DFT results

At the r2SCAN+rVV10 level, the reaction C3H8(g) → CH(CH3)2* + H* (dissociative adsorption; CH(CH3)2 goes to the Si atom and H to the C atom) at an atom of a step's edge and the lower terrace's nearest (bare C and bare Si) on otherwise H-terminated 4H-SiC(0001) with bilayer steps (2.62 nm² simulation cell) shows a R(C-Si) in the transition-state geometry, new bond of 2.32 Å, a R(H-C) in the transition-state geometry, new bond of 1.76 Å, a transition-state interatomic distance of the C–H bond broken in the reaction of 1.34 Å and a lower bound on the imaginary frequency of the transition state of 1138 1/cm.